Simulation summary

| Compound | Symmetry | System | Theory | Total net spin on arsenic atoms [electrons] | Total net spin on gallium atoms [electrons] | Total net spin on oxygen atoms [electrons] |
|---|---|---|---|---|---|---|
| zinc-blende GaAs | F-43m | O on As's site next to a vacancy of Ga, charge -1, spin 1/2, about Cs symmetry | DD-PBE0 on HSE06 geometries | 0.83 | 0.17 | 0.00 |